DFT results

Crystal	Space group	Method	Remark	Effective mass of electrons [m0]
Cs6OPo2	P-3m1, No. 164	rev-vdW-DF2	-	0.24
Pb4Se2STe	Cmmm, No. 65	optB88-vdW	doubtful	0.12
TlSrSCl	R3m, No. 160	HSE06	doubtful	0.34
NaAuGeSe2	P2/c	r²SCAN	-	0.38
LiAlSe2	R-3m, No. 166	BEEF-vdW	-	0.42
NaBaAgSnTeS3	P1	TASK	-	0.96
MgCu2SiS4	I-42m, No. 121	r²SCAN	-	0.28
ScMoN3	Ama2	GGA-PBEsol	-	1.00
NbPtGa	F-43m	GGA-PBEsol	-	0.11
SnHfO3	R3m, No. 160	HSE06	-	0.39
Pb5ZnS3Se3	R3, No. 146	r²SCAN	-	0.55
La2InS4Cl	C2/m, No. 12	GGA-PBEsol	-	0.24
NaAg3Cl3Br	P4/mmm, No. 123	r²SCAN+D3(BJ)-ATM	-	0.28
ordered Mg0.5Zn0.5Se	R3m, No. 160	r²SCAN+rVV10	-	0.15
LiAgPbSnS2Se2	P1, No. 1	TPSS	doubtful	0.56
BiSb3S4F4	Pm, No. 6	LDA	-	0.46
CsNa2SbO4	I-42m	GGA-PBEsol	-	0.43
Rb2MgSnSe4	I-4, No. 82	rMGGAC	doubtful: the run may have ended in a false, metastable or unconverged electronic or spin state	0.51
SnGeSeTe	P21/m, No. 11	AK13	doubtful	0.37
CsClF	I4/mmm, No. 139	EV93	-	3.25
ordered MgBr0.5I1.5	Pm, No. 6	r²SCAN+rVV10	doubtful	0.55
ScInAl2N4	R-3m, No. 166	v2-sregTM	-	0.53
Au3SiF7	Cm, No. 8	r²SCAN	-	1.51
Al2AsSb	R3m	MGGAC	-	0.34
Cs2PoCl6	Fm-3m, No. 225	LDA	-	0.63
LaTlSSe	P-6m2, No. 187	r²SCAN	-	1.02
InAlB2N4	Pm	GGA-PBEsol	-	0.37
Pb3Sc4O9	R-3, No. 148	EV93	doubtful	0.44
Ca2MgSbAs	Cmc21	GGA-PBEsol	-	0.31
YScN2	P3m1, No. 156	r²SCAN	-	0.22
Sr4TeSe3	P4/mmm	GGA-PBEsol	doubtful	0.34
ordered Cs0.5K0.5H	R3m, No. 160	HSE06	-	0.46